Computed values

Crystal; Space group; Functional; Remark; E_mix (ref. Ga₂S₂Te and Ga₂S₂Se, both I41md) [meV/atom]
Ga₄S₄SeTe; #44; CAM-B3LYP; doubtful: it includes the strain energy of another functional's geometry; 3.633